Computed values

crystal, symmetry, theory, result
MgMn2Fe2(PO4)4, P1, HSE06, maximum absolute local magnetic moment on Mn (atomic-sphere integration) 4.13 μB; maximum absolute local magnetic moment on Fe (atomic-sphere integration) 3.96 μB; maximum absolute local magnetic moment on O (atomic-sphere integration) 0.12 μB
monoclinic Pb₂US₄I, C2/m, r2SCAN+rVV10, formation enthalpy -1.04 eV/atom